Simulation summary

crystal; symmetry; functional; remark; highest-frequency Γ mode without LO–TO splitting [cm^-1]
GaIn4As2Sb3; R3m, #160; DFT (PBE); without LO-TO splitting; 204